formula & symmetry & system & method & remark & result \\
\hline
bilayer of H-WSTe (S-W-Te from the bottom) on MoSe2 in AbA AcA stacking & - & site order bottom to top, uppercase = anion, coherently strained layers & rev-vdW-DF2 & not checked against measurements & electrostatic potential difference (vacuum above minus vacuum below) 1371.7 mV \\
a-SiO$_2$/a-InGaZnO$_4$ stack (model 2) & - & O atom (bonded to 1 H at 0.97 Å, 2 Zn at 1.99 to 2.02 Å and 1 In at 2.28 Å; bonded to the added H; 1.0 Å into the amorphous InGaZnO4 from the interface) at interstitial H (charge +1; 0.1 Å into the amorphous InGaZnO4 from the interface) in a stack & HSE06 hybrid DFT & one small model of the interface & IAO partial charge on O in the ground state -0.96 e \\
amorphous form of InGaZnO$_4$ & - & Zn atom (with a share of the trapped electrons; neighbours O at 2.02, 2.02 and 2.03 Å; nearest metal In at 2.50 Å; 5.41 Å from the defect) at an O vacancy holding one H (charge -1; as H on metal; the missing O was bonded to 1 In and 3 Zn; nearest metals Zn at 1.7 Å, Zn at 1.9 Å, Zn at 2.6 Å, In at 3.1 Å and Ga at 3.3 Å) & HSE06 on r2SCAN geometries & such values missed their lab check; a learned potential made the glass; metals trap two of the electrons, and in HSE06 such forms are almost never as stable as charge +1 & electric quadrupole interaction constant C_Q(⁶⁷Zn) 21.0 MHz; EFG asymmetry parameter η 0.51 \\
amorphous HfO$_2$ with 6.7 OH/nm² & - & reaction O-[C3H9Si]* + Hf(NMe2)4 → O-Hf(NMe2)3* + [C3H9Si]NMe2 (Hf(NMe2)4 = tetrakis(dimethylamido)hafnium) at a full inhibitor layer of methoxytrimethylsilane (bound by SiMe3(OMe) + H* → SiC3H9* + CH4O; 2.5 per nm²), 1.19 nm² supercell & r2SCAN+rVV10 & an unconfirmed saddle; one patch of a glass that a learned potential made; other bonds change too & Bader partial charge on the reacting O atom in the transition-state structure -1.54 e; Bader partial charge on the reacting Si atom in the transition-state structure 2.94 e; Bader partial charge on the reacting Hf atom in the transition-state structure 2.47 e; Bader partial charge on the reacting N atom in the transition-state structure -1.28 e \\
dissociative attachment (e + PH → P⁻ + H, gas phase) & - & - & ωB97M-V//ωB97X-D3(BJ) & not checked against measurements & 0 K thermochemical limit for the reaction 2.32 eV \\
bare Mo(110) & - & reaction MoO2Cl2 → MoO2Cl* + Cl* at a full inhibitor layer of butanal (bound by butanal → C4H7O* + ½ H2; 5.9 per nm²), 1.54 nm² cell, gas at 10 Pa & transition-state theory on optB88-vdW//r2SCAN+rVV10 & not checked against measurements; from a constrained structure, not a true saddle; the adsorbed precursor is ionized, so this holds only at about one per cell; the inhibitors move aside, over an unknown barrier; the product can fall back, so it assumes a further step that takes 1 s; with estimated vibrations & log10 of the net rate per site in s⁻¹ at 250 °C, for this reaction in the absence of competing ones -20.1; log10 of the net rate per site in s⁻¹ at 400 °C, for this reaction in the absence of competing ones -18.8; log10 of the net rate per site in s⁻¹ at 550 °C, for this reaction in the absence of competing ones -18.0 \\
hydrogen-terminated Si(110) surface & - & reaction GaCl3(g) + H* → GaCl2* + HCl(g) (exchange with a surface group; the two bonds swap partners) at a surface Si atom, 1.25 nm² surface cell & r2SCAN+rVV10 & not checked against measurements; a higher saddle may lie on the way; other bonds change too & activation barrier from the adsorbed state 1.45 eV; ΔE‡ measured from the infinitely separated reactants 0.86 eV; backward barrier from the adsorbed products 0.84 eV; energetic span of the reaction path, desorption included (largest rise from any state to a later one) 1.45 eV \\
Ba$_2$Cu$_3$P$_4$ & Ibam, orthorhombic & r2SCAN cell and atomic positions, with b > a > c & LAK & - & ρ₀λ product along a (constant mean free path approximation) 23.0 ×10⁻¹⁶ Ω m²; b-axis ρ₀λ figure of merit in the constant-mean-free-path approximation 43.4 ×10⁻¹⁶ Ω m²; ρ₀λ product along c (constant mean free path approximation) 29.7 ×10⁻¹⁶ Ω m²; product of bulk resistivity and electron mean free path ρ$_{0λ}$ (constant λ, conductivity averaged over directions) 29.9 ×10⁻¹⁶ Ω m² \\
Al & Fm$\bar{3}$m, cubic & uniaxial tension along [111] superimposed on a constant hydrostatic pressure of 4 GPa, other stress components relaxed, stress and strain relative to the hydrostatic state & r2SCAN meta-GGA & - & bond length d of the most stretched Al–Al pair at a tensile strain of 0% 2.783 Å; bond length d of the most stretched Al–Al pair at a tensile strain of 1% 2.800 Å; bond length d of the most stretched Al–Al pair at a tensile strain of 2.5% 2.824 Å; bond length d of the most stretched Al–Al pair at a tensile strain of 5% 2.867 Å; bond length d of the most stretched Al–Al pair at a tensile strain of 7.5% 2.910 Å; bond length d of the most stretched Al–Al pair at a tensile strain of 10% 2.955 Å \\
the gas-phase dissociative electron attachment e⁻ + AsHBr2 → AsBr2 + H⁻ & - & - & ωB97M-V//ωB97X-D3(BJ) & not checked against measurements & 0 K thermochemical limit for the reaction 1.97 eV \\
gas-phase dissociation MeCpH → C5H5 (SMILES [C]1=CC=CC1) + CH3 & - & parent molecule: 1-methylcyclopentadiene & ωB97M-V//ωB97X-D3(BJ) & not checked against measurements & dissociation energy at 0 K 4.63 eV \\
one Pd atom on free-standing monolayer 1T-SnS2 with two S vacancies, one in each face and as close as they can be & - & where it lands, in a periodic sheet of 46 atoms & r2SCAN+rVV10 & - & top filled electronic level, measured from the vacuum level on the side where the atom sits -6.19 eV; E$_{LUMO}$ vs. vacuum level on the side with the atom -4.97 eV \\
unsupported (110) nanosheet comprising 8 cationic layers of orthorhombic Pca21-ZrO$_2$ & - & bulk P along [001], HCl surface density of 1 per 37 Å² on each of the two faces & r2SCAN+rVV10 & not checked against measurements & average cation–Cl bond length for surface Cl coordinated to 1 cation 2.44 Å; avg. Bader charge of surface Cl (1-fold cation-coordinated) -0.69 e; mean d(M–O_3c) at the surface 2.11 Å; average net atomic charge (Bader) of surface oxygen with 3 cation neighbors -1.30 e; mean cation–OH bond distance for 2-fold coordinated OH at the surface 2.20 Å; avg. OH Bader charge (at the surface, bound to 2 cations) -0.71 e \\
a-In-Ga-Zn-O (In:Ga:Zn = 3:2:1) containing an O_i defect & - & at a site where it rests at charge 0 as a peroxide ion, with O bonded to In at 2.15 Å, Zn at 2.17 Å, In at 2.55 Å, and O bonded to Ga at 1.88 Å, Zn at 2.19 Å & r2SCAN meta-GGA & a learned potential made the glass; not checked against measurements, and a related check on crystals missed; the RPA puts such levels lower in energy; one site in one model & transition level ε(0/2-) measured down from the CBM 0.68 eV \\
GaN (wurtzite), Mg content 25% and Zr content 25% of cation sites & - & fully relaxed, single Ga$_{24}$Mg$_{12}$Zr$_{12}$N$_{48}$ SQS & DFT-LDA & not checked against measurements & static dielectric constant in the c-plane, strain-clamped 11.41; static dielectric constant parallel to c at constant strain, ε$_∥$^S 16.98 \\
third transition state in the aqueous cleavage of the Si-N bond of Si(NH2)2F-NHSiH3 (a cluster model of silicon nitride) by HF with acetic acid & - & 3 further explicit waters, etchant at 1 mol/L, its parts already together, associative path; at this point: Si-O forms & B3LYP-D4/C-PCM & - & Si-N bond distance (bond to the leaving group) 1.709 Å; unsigned wavenumber of the imaginary mode 91 cm-1; r(Si–O, forming) 2.905 Å; ∠(forming bond, bond to LG) 175 ° \\
Cl-covered Si(001)-2×1 & - & reaction SiH4(g) + Cl* → H* + SiH3Cl(g) (exchange with a surface group; the two bonds swap partners) at a surface Ge atom next to Si, 2.36 nm² cell & ωB97M-V//r2SCAN+rVV10 with a CCSD(T) cluster correction & not checked against measurements; other bonds change too & activation barrier from the adsorbed state 1.47 eV; ΔE‡ measured from the infinitely separated reactants 1.31 eV; backward barrier from the adsorbed products 1.62 eV \\
amorphous MoO3 with 4.1 OH per nm² (a model of molybdenum's native oxide) & - & reaction O-H* + Hf(MeCp)2Me(OMe) → O-Hf(MeCp)2(OMe)* + CH4 (Hf(MeCp)2Me(OMe) = methoxo(methyl)bis(methylcyclopentadienyl)hafnium), 1.46 nm² cell & HSE06-D3(BJ)//r2SCAN+rVV10 & r2SCAN+rVV10 missed its lab check on barriers; a lower, reacted state exists; an electron probably moves on adsorption; from a constrained structure, not a true saddle; one patch of a glass that a learned potential made & E$_a$ from the adsorbed state 0.99 eV \\
Ru(0001) with 1.0×10¹⁴ Cl/cm² on its terrace & - & etch step *RuO2 + *Cl → RuO2Cl(g) (the Ru is an adatom, and takes Cl from the terrace), 1.01 nm² surface cell & r2SCAN+rVV10 & a structure isn't fully relaxed & net Bader charge on the reacting Cl atom at the saddle point -0.52 e \\
Ge–O bond scission by HF in water for GeH$_2$(GeH$_3$)–OH (a cluster model of Ge) & - & associative pathway, 3 additional explicit waters, etchant concentration 1 mol/L & ωB97M-V/C-PCM//B3LYP-D4 & this method missed its lab check & Gibbs free energy of the reactant complex relative to the separated reactants at 25 °C 19.9 kJ mol⁻¹; ΔG(separated reactants → TS1) for Ge-F formation with 4 H transfers at 25 °C 72.8 kJ mol⁻¹; ΔG of the adduct intermediate with respect to the separate reactants at 25 °C 5.4 kJ mol⁻¹; free energy of the product complex with respect to the isolated reactants at 25 °C 4.4 kJ mol⁻¹ \\
an isolated pair of neutral He and Nb atoms & - & lowest electronic state found, classical scattering by the repulsive part of the potential, by centre-of-mass energy & scalar-relativistic MP2 & not checked against measurements & transport cross section at 100 eV 1.63 Å²; transport cross section at 300 eV 0.814 Å²; transport cross section at 1000 eV 0.320 Å²; transport cross section at 3000 eV 0.110 Å² \\
HF-mediated Zr–O bond scission in the ZrO$_2$ model cluster Zr(OH)$_3$-OZr(OH)$_3$ in water & - & 3 additional explicit waters, etchant concentration 1 mol/L, via initial coordination of the entering group to the metal & ωB97M-V/SMD//B3LYP-D4 & this method missed its lab check; includes the metal's uptake of water; the metal may hold too few waters; forms with a further bridge, which can be much lower, were left out & Gibbs free energy of the reactant complex relative to the separated reactants at 25 °C -71.3 kJ mol⁻¹; ΔG‡(TS1) vs. separated reactants (Zr–F formation, 25 °C) -56.0 kJ mol⁻¹; Gibbs free energy of the intermediate (bond intact, new non-water ligand on the metal) relative to the separated reactants at 25 °C -127.6 kJ mol⁻¹; ΔG of TS2 vs. separated reactants (Zr–O cleavage, 25 °C) -72.5 kJ mol⁻¹; free energy of the product complex with respect to the isolated reactants at 25 °C -91.5 kJ mol⁻¹ \\
the reaction AlH2I* → AlH2* + I* on Al/Co-terminated CoAl(110) & - & - & optB88-vdW//rev-vdW-DF2 & this method puts whole depositions too far uphill & ΔE$_{rxn}$ (species adsorbed separately) -0.16 eV \\
4H-SiC & - & oxygen-nitrogen pair (O$_\text{i}$–N$_\text{i}$), 4H polytype, charge +1, Cs symmetry, local vibrational mode: the highest of 5 found about its light atoms & r2SCAN meta-GGA & - & fractional contribution of the defect's nitrogen atom to the kinetic energy of the mode 0.73; kinetic energy fraction of the mode localized on a C neighbor at 1.44 Å from the defect N 0.17; kinetic energy fraction of the mode localized on a Si neighbor at 1.63 Å from the defect N 0.06; fractional contribution of the defect's oxygen atom to the kinetic energy of the mode 0.04; angle between the c axis and the displacement of the defect N atom 8 ° \\